First-principles data

Ba4S3O in P-43m by BEEF-vdW → me* 0.42 mₑ
Ta2NbW9 in Immm by optB88-vdW → density of states within about 0.4 eV of the Fermi energy 0.423 states/eV per atom